First-principles data

rhombohedral Ga$_{13}$C$_{2}$ (R$\bar{3}$m) by r2SCAN => unit cell dimension a 7.552 Å, lattice parameter c 17.70 Å, volumetric mass density 5.303 g/cm3, mean nearest-neighbour (NN) spacing 2.129 Å, mean bond length at the C site for 4-fold coordination 1.963 Å
hexagonal ScCu$_{3}$Ga$_{2}$ (P6$_{3}$/mmc) by r2SCAN => unit cell dimension a 4.134 Å, lattice parameter c 11.69 Å, volumetric mass density 7.201 g/cm3, mean nearest-neighbour (NN) spacing 2.525 Å, closest atom–atom distance 2.457 Å
tetragonal MgZn$_{7}$O$_{8}$ (I$\bar{4}$m2) by PBEsol => unit cell dimension a 6.448 Å, lattice parameter c 9.114 Å
InNiF6 (R-3) by r2SCAN => unit cell dimension a 5.076 Å, lattice parameter c 13.74 Å
GeBi2Sb2Te7 (P-3m1), Br substituting for Te (next to 3 Sb), 1 in 21 by rev-vdW-DF2 => unit cell dimension a 4.384 Å, lattice parameter c 23.39 Å, mean dopant–neighbour distance over the 3 closest atoms 3.115 Å, relative change in mean atomic volume 0.396 %
tetragonal Nb$_{2}$WMo (P4/mmm) by r2SCAN => unit cell dimension a 3.221 Å, lattice parameter c 6.449 Å
SrCu2GeSe4 (Ama2), Ga substituting for Ge, 1 in 4 by r2SCAN => unit cell dimension a 10.69 Å, lattice parameter b 10.88 Å, lattice parameter c 6.583 Å, mean dopant–neighbour distance over the 4 closest atoms 2.405 Å, relative change in mean atomic volume 0.013 %
α-Pt$_{2}$Si, Sb$_\text{Pt}$, 25% Sb by r2SCAN => unit cell dimension a 4.034 Å, lattice parameter c 6.459 Å, mean dopant–neighbour distance over the 10 closest atoms 2.880 Å, relative change in mean atomic volume 13.44 %
trigonal Ti$_{2}$HfCN$_{2}$ (P$\bar{3}$m1), Zr$_\text{Hf}$, 25% Zr by r2SCAN => unit cell dimension a 3.104 Å, lattice parameter c 15.11 Å, mean dopant–neighbour distance over the 6 closest atoms 2.277 Å, relative change in mean atomic volume 0.378 %
monoclinic Co$_{2}$NiAgAl$_{4}$ (C2/m), Zn$_\text{Co}$, 1 in 8 by r2SCAN => unit cell dimension a 6.061 Å, lattice parameter b 11.70 Å, lattice parameter c 2.897 Å, mean dopant–neighbour distance over the 14 closest atoms 2.736 Å, relative change in mean atomic volume 2.167 %
Rb6HgS4 (P63mc) by r2SCAN => unit cell dimension a 10.39 Å, lattice parameter c 8.017 Å
TaPd (P4/nmm), Ce substituting for Ta, 1 in 16 by PBEsol => unit cell dimension a 3.296 Å, lattice parameter c 6.035 Å, mean dopant–neighbour distance over the 14 closest atoms 3.035 Å, relative change in mean atomic volume 1.693 %
trigonal HfTi$_{3}$Al$_{2}$C$_{2}$ (P3m1) by r2SCAN => unit cell dimension a 3.113 Å, lattice parameter c 13.88 Å
tetragonal SrAu$_{2}$Ag$_{2}$ (I4/mmm) by PBEsol => unit cell dimension a 4.111 Å, lattice parameter c 12.91 Å, volumetric mass density 10.61 g/cm3, mean nearest-neighbour (NN) spacing 2.831 Å, closest atom–atom distance 2.687 Å
Ge-I, Bi$_\text{Ge}$, 1 in 32 by r2SCAN => unit cell dimension a 5.734 Å, mean dopant–neighbour distance over the 4 closest atoms 2.722 Å, relative change in mean atomic volume 3.137 %
Bi$_{2}$SbGaTe$_{6}$, S$_\text{Te}$ (site 5 of 6) in a sheet, 1 in 12 by r2SCAN => unit cell dimension a 4.192 Å, lattice parameter b 7.481 Å, separation of the outermost nuclei along the surface normal 7.831 Å, mean dopant–neighbour distance over the 3 closest atoms 2.765 Å, change in the in-plane area per atom -1.108 %
monoclinic In$_{4}$Se$_{3}$S$_{2}$ (C2/m), Si$_\text{In}$ (next to 3 S and 3 Se), 1 in 12 by r2SCAN => unit cell dimension a 13.44 Å, lattice parameter b 3.926 Å, lattice parameter c 9.864 Å, mean dopant–neighbour distance over the 6 closest atoms 2.710 Å, relative change in mean atomic volume -0.423 %
hexagonal Y$_{2}$Pt$_{3}$Cu (P6$_{3}$/mmc) by r2SCAN => unit cell dimension a 5.494 Å, lattice parameter c 8.293 Å
trigonal La$_{2}$PbCl$_{2}$ (P$\bar{3}$m1) by r2SCAN+D3(BJ) => unit cell dimension a 4.698 Å, lattice parameter c 8.048 Å
trigonal Ni$_{2}$CuIn$_{2}$ (P$\bar{3}$m1) by r2SCAN => unit cell dimension a 4.146 Å, lattice parameter c 5.310 Å, volumetric mass density 8.625 g/cm3, mean nearest-neighbour (NN) spacing 2.521 Å, mean bond length at the Cu site for 6-fold coordination 2.507 Å
tetragonal Ru$_{7}$CuAl$_{6}$ (P4/mmm), Ge$_\text{Al}$ (site 2 of 3), 16.7% Ge by r2SCAN => unit cell dimension a 2.979 Å, lattice parameter c 20.83 Å, mean dopant–neighbour distance over the 8 closest atoms 2.556 Å, relative change in mean atomic volume 0.213 %
C15 CeNi$_{2}$, La$_\text{Ce}$, 1 in 8 by PBEsol => unit cell dimension a 7.084 Å, mean dopant–neighbour distance over the 16 closest atoms 2.998 Å, relative change in mean atomic volume 0.959 %
cubic Rb$_{2}$LiVF$_{6}$ (Fm$\bar{3}$m), Ti$_\text{V}$, 1 in 4 by r2SCAN => unit cell dimension a 8.193 Å, mean dopant–neighbour distance over the 6 closest atoms 1.898 Å, relative change in mean atomic volume 0.619 %
hexagonal Hf$_{2}$ZrNbN$_{4}$ (P$\bar{6}$m2), W$_\text{Zr}$, 1 in 4 by r2SCAN => unit cell dimension a 3.076 Å, lattice parameter c 11.05 Å, mean dopant–neighbour distance over the 6 closest atoms 2.205 Å, relative change in mean atomic volume -1.258 %
triclinic In$_{3}$Ga$_{5}$As$_{7}$Sb (P1), Al$_\text{Ga}$ (site 2 of 5), 1 in 10 by r2SCAN => unit cell dimension a 4.154 Å, lattice parameter b 9.277 Å, lattice parameter c 11.08 Å, mean dopant–neighbour distance over the 4 closest atoms 2.491 Å, relative change in mean atomic volume -0.145 %
tetragonal Y$_{2}$RuAgC (P4/mmm), S$_\text{C}$, 1 in 6 by r2SCAN => unit cell dimension a 5.027 Å, lattice parameter c 3.942 Å, mean dopant–neighbour distance over the 2 closest atoms 2.230 Å, relative change in mean atomic volume 3.350 %
caesium magnesium bromide (P6₃/mmc, hexagonal) by r2SCAN => unit cell dimension a 7.675 Å, lattice parameter c 6.522 Å
tetragonal CdHgSe$_{2}$ (I$\bar{4}$2d), As$_\text{Se}$, 1 in 16 by r2SCAN => unit cell dimension a 6.110 Å, lattice parameter c 12.46 Å, mean dopant–neighbour distance over the 4 closest atoms 2.580 Å, relative change in mean atomic volume -0.370 %
orthorhombic Ca$_{5}$Sn$_{3}$H (Fmmm), Cd$_\text{Ca}$ (4-fold site), 1 in 20 by r2SCAN => unit cell dimension a 11.33 Å, lattice parameter b 11.33 Å, lattice parameter c 15.29 Å, mean dopant–neighbour distance over the 4 closest atoms 3.030 Å, relative change in mean atomic volume -1.447 %
tetragonal Zn$_{4}$Se$_{3}$Te (I$\bar{4}$2m) by PBEsol => unit cell dimension a 5.740 Å, lattice parameter c 11.46 Å, volumetric mass density 5.506 g/cm3, mean nearest-neighbour (NN) spacing 2.463 Å, mean bond length at the Se site for 4-fold coordination 2.451 Å
palmierite-type Sr$_{3}$V$_{2}$O$_{8}$, As$_\text{O}$ (2-fold site), 1 in 16 by r2SCAN => unit cell dimension a 5.631 Å, lattice parameter c 21.10 Å, relative change in mean atomic volume 5.675 %
Zr2AgSe4 (I41/amd), Hf substituting for Zr, 1 in 8 by r2SCAN => unit cell dimension a 7.914 Å, lattice parameter c 11.23 Å, mean dopant–neighbour distance over the 6 closest atoms 2.687 Å, relative change in mean atomic volume -0.228 %